We ran GGA-PBE on I (Cmce) and found that its magnetization M is 0.00 μB/atom.
We ran r2SCAN+rVV10 on Ta₁₁W₃Pt₂Se₂ (P4mm) and found that its magnetization M is 0.00 μB/atom.
When SrRhSi₃ (I4mm) is calculated with r²SCAN, the magnetization M is 0.00 μB/atom.
When PtTe (R3̄m) is calculated with r2SCAN+rVV10, the magnetization M is 0.00 μB/atom.
When RbBi₂F₇ (P3̄m1) is calculated with r2SCAN+rVV10, the magnetization M is 0.00 μB/atom.
When Li₂SrPbO₄ (I4̄2m) is calculated with r²SCAN, the magnetization M is 0.00 μB/atom.
When SrAg₂As₂ (I4/mmm) is calculated with r²SCAN, the magnetization M is 0.00 μB/atom.
We ran GGA-PBE on ZrRh (Pm3̄m) and found that its magnetization M is 0.00 μB/atom.